Simulation summary

HSE gives the hexagonal InScS<sub>2</sub> (11-20) surface (P6<sub>3</sub>/mmc, no. 194) (5.5 Å slab) an ionisation energy of 4.63 eV.
GGA-PBEsol predicts that the neutral tin vacancy (next to 3 S and 3 Se) in a sheet of PtSn<sub>2</sub>S<sub>4</sub>Se<sub>2</sub> (27-site supercell) (remark: doubtful) has an ionisation energy of 5.96 eV.
EV93 gives the tetragonal SnCd<sub>4</sub>Se<sub>5</sub> (100) surface (I4/mmm, no. 139) (8.0 Å slab) an ionisation energy of 4.83 eV.
HSE predicts that the (100) surface of InAlSb2 (P-4m2) (15.7 Å film) has an ionisation energy of 4.97 eV.